Simulation summary

the gas-phase ligand exchange WHBr4 + AlH3 → WH2Br3 + AlH2Br by ωB97X-D3(BJ) => first reactant's reacting W–Br bond length 2.42 Å, Mayer bond order in reactant 1 of the W–Br bond involved in the reaction 1.16, atomic charge of W in the first reactant from Hirshfeld population analysis 0.38 e, Al–H bond length (reacting bond, second reactant) 1.59 Å, MBO of the reacting Al–H bond in reactant 2 0.95, charge on the aluminum centre in the second reactant by Hirshfeld partitioning 0.49 e